ordered W<sub>0.5</sub>Mo<sub>0.5</sub>Rh [P4/mmm] by PET-OMat-S (machine-learned potential) → formation energy -0.17 eV/atom
fergusonite lutetium niobate by DFT (PBEsol) → formation energy -3.20 eV/atom